DFT results

zinc-blende indium phosphide, As at an interstitial site (As_i), neutral, 1 unpaired electron; r2SCAN + T-matrix and Boltzmann transport (remark: this method missed its lab check; leaves out scattering by the defect's spin or reorientation; its structure depends on the supercell's size); κL at 300 K with 1 × 10¹⁷ defects/cm³: 63.0 W/(m·K); lattice thermal conductivity κL (300 K, 1e18 defects/cm³): 55.1 W/(m·K); lattice thermal conductivity κl (300 K, 1e19 defects/cm³): 34.8 W/(m·K); lattice thermal conductivity κL (300 K, 1e20 defects/cm³): 16.3 W/(m·K); kL (300 K, defect conc. 1e21 cm⁻³): 5.79 W/(m·K)
reconstructed clean C54-TiSi2(001) after adsorption of 7.7 S per nm², 1.57 nm² cell; r2SCAN+rVV10 (remark: a rebuilt layer, which a real surface needn't reach); average Bader charge on added S atoms bonded to 2 Si and 1 Ti: -1.30 e; S–Si bond length averaged over added S with 2 Si and 1 Ti neighbours: 2.216 angstrom; mean S-Ti bond length for added S bonded to 2 Si and 1 Ti: 2.616 angstrom
hexagonal boron nitride, B-site Be complexed with a B-on-N antisite (BeB–BN), at the measured lattice, charge 0, spin 1/2, about Cs symmetry, nucleus: Be with 3 N at 1.59 to 1.92 Å, part of the defect, 2.15 Å from the atom with the most spin; HSE06; A_iso(⁹Be): -6.49 MHz; ⁹Be anisotropic hyperfine parameter b (A∥ = a + 2b): -1.63 MHz; net spin within the atom's Voronoi cell: 0.088 electrons; atomic s spin population ρs (PAW sphere): 0.005 electrons; p contribution to the site's PAW-sphere spin magnetisation: 0.029 electrons
a single Pd adatom on Si(100)-(2×1), with one H on each dimer atom; rev-vdW-DF2 (remark: the same calculation in r2SCAN+rVV10 missed its lab check on metal adatoms; the adatom is metastable, as it's lower once it enters or rearranges the surface); adatom adsorption energy E_ads (gas-phase atom as zero, negative if bound): -3.138 eV
O vacancy with 2 N in place of 2 O beside it near the interface of amorphous HfO2 on amorphous In2O3, 0.6 Å into the amorphous In2O3 from interface 1; HSE06 (remark: one site in one model; a metastable level; the glass itself may hold the carrier; includes a wider rearrangement of the stack; an unsure charge correction; this method missed its lab check); thermodynamic transition level ε(+6/+5) relative to the valence band maximum of amorphous In2O3: 1.83 eV
m-zirconia, Zr-site Y complexed with Zr-site Nb (YZr–NbZr), in its lowest form at each charge; DD-r2SCAN (remark: its two charges lie on unlike sites or axes; not checked against measurements); charge-state transition level (0/-) referenced to the VBM: 4.39 eV; pressure derivative of the (0/-1) level position above the valence-band maximum: 18 meV/GPa; pressure coefficient of EC − ε(0/-1): -16 meV/GPa
the reaction CH3NH* → CH3* + NH* on Al-terminated D023-ZrAl3(110); rev-vdW-DF2; C–N distance in the transition state, breaking bond: 2.22 angstrom; rigid-slab imaginary frequency at the first-order saddle point, given as a positive number: 487 cm^-1; transition-state net Bader charge of the adsorbate: -1.45 e; ZPE correction to Ea,fwd: -0.17 eV
aqueous oxidation of the Ge-Ge bond of Ge(OGeH3)2(GeH3)-GeH3 (a cluster model of germanium under its native oxide) by H2O2, 3 further explicit waters, etchant at 1 mol/L, multistep oxidation; LC-ωPBE-D3(BJ)/SMD//B3LYP-D4 (remark: this method missed its lab check; in ωB97M-V/SMD it lies below a neighboring minimum, so is no barrier from that side); first transition-state Gibbs energy referenced to infinitely separated reactants (germanium–oxygen bond formation and 2 hydrogen transfers, 25 °C): 85.1 kJ/mol